DFT results

- trigonal C3Nb2Ta in P-3m1, on the lattice of Hf2TaC3: PBEsol resistivity times mean free path, ρλ (along c) 8.453 10⁻¹⁶ Ω m²
- hexagonal Cu2MoTi in P-6m2, on the lattice of TiTaCu2: PBEsol resistivity times mean free path, ρλ (along c) 9.810 10⁻¹⁶ Ω m²
- tetragonal GePd2Si in P4/mmm: r2SCAN resistivity times mean free path, ρλ (along c) 8.630 10⁻¹⁶ Ω m²
- B11 AgTi, +3% biaxial strain in the (001) plane: PBEsol resistivity times mean free path, ρλ (along c) 32.32 10⁻¹⁶ Ω m², mean in-plane stress, positive in tension 3.610 GPa
- HfRuPdSi2 in I-4m2, on the lattice of HfRuNiSi2: PBEsol resistivity times mean free path, ρλ (along c) 8.017 10⁻¹⁶ Ω m²
- tetragonal GaZr2 in I4/mcm, on the lattice of Zr2Ni: PBEsol resistivity times mean free path, ρλ (along c) 8.590 10⁻¹⁶ Ω m²
- TiRuAgAl in I-4m2: PBEsol resistivity times mean free path, ρλ (along c) 18.34 10⁻¹⁶ Ω m²
- tetragonal NWZr in P4/nmm: r2SCAN resistivity times mean free path, ρλ (along c) 16.00 10⁻¹⁶ Ω m²
- trigonal AlCu in P3m1: r2SCAN resistivity times mean free path, ρλ (along c) 10.60 10⁻¹⁶ Ω m²
- tetragonal CN2Nb2V in I4/mmm, on the lattice of ZrNb2CN2: r2SCAN resistivity times mean free path, ρλ (along c) 84.13 10⁻¹⁶ Ω m²
- tetragonal N3NbTaTi in I4mm, on the lattice of HfTiNbN3: r2SCAN resistivity times mean free path, ρλ (along c) 9.066 10⁻¹⁶ Ω m²
- hexagonal tungsten monocarbide in P-6m2, +2% biaxial strain in the (0001) plane: r2SCAN resistivity times mean free path, ρλ (along c) 37.20 10⁻¹⁶ Ω m², energy relative to the unstrained cell 22.89 meV/atom, mean in-plane stress, positive in tension 16.80 GPa